Mg at the Σ5 (310)[001] symmetric tilt grain boundary in bcc W, 1.26 solute atoms per nm² by DFT (PBEsol) (remark: the same calculation in r2SCAN missed its lab check) -> solute segregation energy from its most stable site in bulk W to the most favourable segregation site (negative for exothermic segregation) -0.23 eV